Simulation summary

## amorphous In-Ga-O with In:Ga = 1:5, Ga atom (neighbours O at 1.82, 1.86, 1.87 and 1.94 Å; nearest metal Ga at 2.99 Å; 4.05 Å from the defect) at an O vacancy holding one H (charge 0; as H on metal; the missing O was bonded to 3 Ga; nearest metals Ga at 2.1 Å, Ga at 2.3 Å, Ga at 2.5 Å, Ga at 3.2 Å and In at 3.4 Å)
r2SCAN meta-GGA results
remark: a learned potential made the glass; this form is never the stable one in HSE06
local s spin magnetization inside the PAW sphere: 0.013 electrons
p spin population ρ_p inside the atom's PAW sphere: 0.018 electrons
local d spin magnetization in the PAW sphere: 0.010 electrons

## low-density a-InGaZnO4 (ρ = 5.24 g/cm³), H atom (neighbours Ga at 1.55 Å (which has 3 O); nearest O at 2.69 and 2.71 Å) at an O vacancy holding one H (charge 0; as H on metal; the missing O was bonded to 2 In and 1 Ga; nearest metals Ga at 2.0 Å, In at 2.3 Å, In at 2.9 Å, Ga at 3.0 Å and In at 3.5 Å)
HSE06 on r²SCAN geometries results
remark: a learned potential made the glass; it may ionize in a larger cell; this form is never the stable one in HSE06
local s spin magnetization inside the PAW sphere: 0.002 electrons

## amorphous In-Ga-Zn-O (In:Ga:Zn = 2:3:1), Zn atom (neighbours O at 1.94, 1.96 and 2.02 Å; H at 1.69 Å; nearest metal Ga at 3.08 Å; 1.69 Å from the defect) at an O vacancy holding one H (charge 0; as H on metal; the missing O was bonded to 1 In, 1 Ga and 1 Zn; nearest metals Ga at 1.9 Å, Zn at 2.0 Å, In at 2.1 Å, In at 3.2 Å and In at 3.2 Å)
r2SCAN meta-GGA results
remark: a learned potential made the glass; it may ionize in a larger cell; this form is never the stable one in HSE06
local s spin magnetization inside the PAW sphere: 0.011 electrons
p spin population ρ_p inside the atom's PAW sphere: 0.009 electrons
local d spin magnetization in the PAW sphere: 0.003 electrons